First-principles data

monoclinic Sr2CoN2O8 (C2/m, #12) | HSE06 hybrid DFT | avg. NN distance at the Co site (4 neighbors) 1.978 Å